DFT results

When SiSiSi(ads) on Mo(321) is calculated with rev-vdW-DF2 (remark: this method missed its lab check; an adsorbate's atoms are at most weakly bonded to each other), the formation energy (against SiH4(g) and H2(g)) is -5.14 eV.
When SiClI adsorbed on Si-terminated C54-TiSi2(111) is calculated with rev-vdW-DF2 (remark: this method missed its lab check; some starts fell apart, so it may be short-lived), the formation energy (against HCl(g), SiH4(g), HI(g) and H2(g)) is -2.22 eV.
We ran r2SCAN on an interstitial N2 molecule in amorphous In-Ga-Zn oxide (In:Ga:Zn = 3:1:1) (at a site beside a void where it rests at charge 0 as an N2 molecule, with N bonded to no metal, and N bonded to In at 2.59 Å, Fermi level at the conduction band minimum, against N2 gas) (remark: a learned potential made the glass; not checked against measurements; without dispersion; one site in one model) and found that its formation energy (charge 0) is 1.34 eV.
We ran r2SCAN on amorphous indium zinc oxide (In:Zn = 1:1 in atomic ratio) with interstitial oxygen (at a site where it rests at charge 0 as a peroxide ion, with O bonded to Zn at 1.94 Å, In at 2.22 Å, Zn at 2.38 Å, and O bonded to Zn at 1.95 Å, In at 2.28 Å, Zn at 2.47 Å, Fermi level at the conduction band minimum, against ½O2) (remark: a learned potential made the glass; not checked against measurements, and a related check on crystals missed; one site in one model) and found that its formation energy (charge 0) is 0.86 eV and its formation energy (charge -2) is 0.08 eV.
We ran r2SCAN+rVV10//rev-vdW-DF2 on CH2N adsorbed on Hf/N-terminated HfN(100) (remark: the same calculation in rev-vdW-DF2 missed its lab check; the program warned about an electronic state) and found that its formation energy (against CH4(g), NH3(g) and H2(g)) is 1.21 eV.
When Ni(CO)2 on the mixed nickel/silicon-terminated NiSi (111) surface is calculated with RPBE//rev-vdW-DF2 (remark: the same calculation in rev-vdW-DF2 missed its lab check), the formation energy (against Ni(s), CH4(g), H2O(g) and H2(g)) is 3.05 eV.
When Ti(CH3CH(CH3)O)(CH3C(CH3)O) adsorbed on N/Ti-terminated TiN(100) is calculated with r2SCAN+rVV10//rev-vdW-DF2 (remark: the same calculation in rev-vdW-DF2 missed its lab check), the formation energy (against Ti(s), CH4(g), H2O(g) and H2(g)) is 1.76 eV.
When PO adsorbed at the Ni-terminated (100) face of δ-Ni2Si, with axes b < a < c is calculated with rev-vdW-DF2 (remark: this method missed its lab check), the formation energy (against H2O(g), PH3(g) and H2(g)) is -1.05 eV.
When RuF adsorbed on C-precovered Ru(0001) with 3.9 C atoms per nm² (surface cell area 1.02 nm²) is calculated with r2SCAN+rVV10//rev-vdW-DF2 (remark: the same calculation in rev-vdW-DF2 missed its lab check on clean surfaces; the search may have missed a lower arrangement of the layer), the formation energy (against Ru(s), HF(g) and H2(g)) is 0.43 eV and the change in adsorption energy from the clean surface (positive if weaker) is 0.25 eV.
We ran optB88-vdW//rev-vdW-DF2 on atomic Ni adsorbed on Al/Ni-terminated NiAl(110) precovered with 4.3 CN per nm² (0.94 nm² cell) (remark: the same calculation in rev-vdW-DF2 missed its lab check on clean surfaces; the search may have missed a lower arrangement of the layer) and found that its formation energy (against Ni(s)) is -0.15 eV and its change in adsorption energy from the clean surface (positive if weaker) is -1.07 eV.
When substitutional F on the O site in amorphous In-Zn-O (In:Zn = 1:5) (O site, host d(O–Zn) = 1.90, 1.91, 1.92 Å and d(O–In) = 2.30 Å, EF = E_CBM, μ = ½E(F2) and ½E(O2)) is calculated with HSE06 (remark: a learned potential made the glass; not checked against measurements; one site in one model; may include the glass's own relaxation), the formation energy (charge +1) is -0.66 eV.
We ran r2SCAN+rVV10//rev-vdW-DF2 on Rh(111)-adsorbed SiN(C(CH3)(NCH3))(CH3) (remark: the same calculation in rev-vdW-DF2 missed its lab check; the slab's lower magnetic state isn't used) and found that its formation energy (against CH4(g), NH3(g), SiH4(g) and H2(g)) is 1.80 eV.
When CHCCHCHC(ads) on W(110) is calculated with optB88-vdW//rev-vdW-DF2 (remark: the same calculation in rev-vdW-DF2 missed its lab check), the formation energy (against CH4(g) and H2(g)) is 3.00 eV.
We ran HSE06 on an O vacancy near the interface of Al2O3 on GaN(0001) (1.7 Å into the amorphous Al2O3 from interface 2, the N face, (000-1), of GaN against Al2O3, at a site bonded to 3 Al, Fermi level at the VBM of GaN, against O2 molecules) (remark: one site in one model; not checked against measurements) and found that its formation energy (charge +1) is 4.19 eV.
When amorphous indium gallium oxide (In:Ga = 1:2 in atomic ratio) with interstitial chlorine (for EF at the CB minimum and ½Cl2 as the reservoir, at the position where Cl settles at charge -1 as chloride, with bond distances of 2.50 Å to Ga and of 2.85 and 2.87 Å to In) is calculated with HISS (remark: a learned potential made the glass; not checked against measurements; one site in one model), the formation energy (charge -1) is -0.53 eV.
When CCHCHCHCHC adsorbed on Si-terminated Mo5Si3(110) is calculated with RPBE//rev-vdW-DF2 (remark: the same calculation in rev-vdW-DF2 missed its lab check), the formation energy (against CH4(g) and H2(g)) is 8.59 eV.
We ran DD-PBE0 on the N2 interstitial in amorphous In2O3 (EF = E_CBM, with respect to N2(g), site bordering a void, geometry at charge 0: N2 molecule, both N atoms without metal bonds) (remark: a learned potential made the glass; not checked against measurements; without dispersion; one site in one model) and found that its formation energy (charge 0) is 1.40 eV.
When AlF2 on the mixed aluminum/cobalt-terminated CoAl (110) surface is calculated with RPBE//rev-vdW-DF2 (remark: the same calculation in rev-vdW-DF2 missed its lab check), the formation energy (against Al(s), HF(g) and H2(g)) is -3.60 eV.
We ran DD-PBE0 on oxygen interstitial defect in amorphous In-Ga-Zn oxide of metal composition In:Ga:Zn = 5:1:3 (averaged over sites, EF = CBM, ½O2 reference) (remark: a learned potential made the glass; not checked against measurements, and a related check on crystals missed) and found that its formation energy (charge 0) is 0.87 eV and its formation energy (charge -2) is -1.18 eV.
We ran r2SCAN on H_i near the a-HfO2/a-InGaZnO4 interface (1.0 Å from interface 1 in a-InGaZnO4, bonded to 1 O for q = +1 and to 1 In + 1 Zn for q = -1, EF at the VBM of a-InGaZnO4, relative to H2 molecules) (remark: one site in one model; not checked against measurements) and found that its formation energy (charge +1) is -2.29 eV and its formation energy (charge -1) is 2.94 eV.
We ran rev-vdW-DF2 on SiIOC(CH3)(CHC(CH3)(O)) adsorbate on the Si-terminated (111) surface of CoSi2 (remark: this method missed its lab check) and found that its formation energy (against CH4(g), H2O(g), SiH4(g), HI(g) and H2(g)) is 2.39 eV.
We ran HSE06 on an O vacancy near the interface of HfO2/SiO2 on Si(001) (1.1 Å into the amorphous HfO2 from interface 2, the first interface of SiO2 with HfO2, at a site bonded to 3 Hf, Fermi level at the VBM of Si, against O2 molecules) (remark: one site in one model; not checked against measurements) and found that its formation energy (charge +1) is 5.75 eV and its formation energy (charge 0) is 6.68 eV.
When a substitutional nitrogen impurity (N_O) in amorphous In-Ga-Zn-O of composition In:Ga:Zn = 4:2:3 (O site originally coordinated by Ga (1.83 Å), Zn (2.03 Å) and In (2.18 Å), EF at the CBM, referenced to ½N2 and ½O2) is calculated with HISS (remark: a learned potential made the glass; not checked against measurements, and a related check on crystals missed; a single hole may be bound too weakly; one site in one model), the formation energy (charge 0) is 4.46 eV.
When BCl2(ads) on Ni(111) is calculated with RPBE//rev-vdW-DF2 (remark: the same calculation in rev-vdW-DF2 missed its lab check), the formation energy (against HCl(g), BH3(g) and H2(g)) is -1.81 eV.
We ran r2SCAN+rVV10//rev-vdW-DF2 on TaNF(ads) on nitrogen-terminated ε-TaN(10-11) (remark: the same calculation in rev-vdW-DF2 missed its lab check) and found that its formation energy (against Ta(s), HF(g), NH3(g) and H2(g)) is -3.20 eV.
We ran HSE06 on substitutional N on the O site in amorphous Ga-Zn-O (Ga:Zn = 1:2) (O site with Ga–O = 1.89 Å and Zn–O = 1.96, 2.01, 2.02 Å before defect formation, EF = E_CBM, chemical potentials from ½N2 and ½O2) (remark: a learned potential made the glass; not checked against measurements, and a related check on crystals missed; a single hole may be bound too weakly; one site in one model) and found that its formation energy (charge 0) is 4.74 eV.
We ran r2SCAN on N on O's site in amorphous In-Ga-Zn oxide (In:Ga:Zn = 3:1:2) (mean over sites, Fermi level at the conduction band minimum, against ½N2 and ½O2) (remark: a learned potential made the glass; not checked against measurements, and a related check on crystals missed) and found that its formation energy (charge +1) is 5.13 eV and its formation energy (charge -1) is 4.33 eV.
When Ir(cyclo[C(CH2)CHCHCHCH])(cod) adsorbed on Ir(211) (cod: 1,5-cyclooctadiene) is calculated with optB88-vdW//rev-vdW-DF2 (remark: the same calculation in rev-vdW-DF2 missed its lab check), the formation energy (against Ir(s), CH4(g) and H2(g)) is 10.37 eV.
When atomic O adsorbed on Si-terminated ZrSi2(021) (axes c < a < b) is calculated with r2SCAN+rVV10//rev-vdW-DF2 (remark: the same calculation in rev-vdW-DF2 missed its lab check), the formation energy (against H2O(g) and H2(g)) is -1.48 eV.
We ran DD-PBE0 on substitutional Cl on the O site in amorphous Ga-Zn-O (Ga:Zn = 1:1) (for EF at the conduction band minimum and ½Cl2 and ½O2 reservoirs, at the oxygen site formerly bound to gallium at 1.83 and 1.84 Å and zinc at 1.98 Å) (remark: a learned potential made the glass; not checked against measurements; one site in one model; the ion has left its site, so it's more like an interstitial near a neutral vacancy) and found that its formation energy (charge -1) is 2.37 eV.
When SiFN(CH3)2 adsorbed on Si-terminated PtSi(011) (axes b < a < c) is calculated with r2SCAN+rVV10//rev-vdW-DF2 (remark: the same calculation in rev-vdW-DF2 missed its lab check), the formation energy (against CH4(g), NH3(g), SiH4(g), HF(g) and H2(g)) is -1.07 eV.
We ran HSE06 on an O vacancy occupied by a single H atom in amorphous In-Ga-Zn-O (In:Ga:Zn = 1:3:6) (avg. of 3 sites, NN = 2 Ga + 2 Zn, εF at CBM, vs. 1/2 O2 and 1/2 H2) (remark: a learned potential made the glass; not checked against measurements; some of its traps are shallow in r2SCAN, and may ionise in a larger cell) and found that its formation energy (charge -1) is 4.19 eV.